formula	symmetry	system	theory	remark	result
(101) facet of SiO2 in the α-cristobalite phase capped with 4.9 OCH3 per nm²	-	O atom (in OH; bonded to H, and to C of the surface; accepting an H bond from O, donating an H bond to O) of reacted H2O (split into CH4O (with CH3 from the slab, with no bond to the surface) and H (on O)), coverage 0.61 per nm²	r2SCAN ΔSCF on r2SCAN+rVV10 geometries	its lab check passed, but had no case like this; other products may be lower	core-level O 1s binding energy (from the vacuum level of the adsorbate-free surface, calibrated to one measured line) 537.70 eV; core-level O 1s binding-energy shift (relative to the substrate's own line) 0.85 eV; initial-state part of the O 1s shift (relative to the substrate's own line) 0.27 eV; final-state (screening) part of the O 1s shift (relative to the substrate's own line) 0.58 eV
monoclinic HfO2	P21/c	C on O's site next to a vacancy of O, on the O site with 4 Hf neighbours at a mean 2.20 Å and the O site with 3 Hf neighbours at a mean 2.08 Å, net spin 1 μB at charge +1 and 0 μB at charge 0	r2SCAN	one charge is never the lowest (negative U); such values missed their lab check	relaxation energy (charge +1, from the geometry of charge 0) 0.93 eV; Huang Rhys factor (charge +1, from the geometry of charge 0) 29; effective phonon energy (charge +1, along the +1/0 configuration coordinate) 25 meV; relaxation energy (charge 0, from the geometry of charge +1) 0.99 eV; Huang Rhys factor (charge 0, from the geometry of charge +1) 30; effective phonon energy (charge 0, along the +1/0 configuration coordinate) 27 meV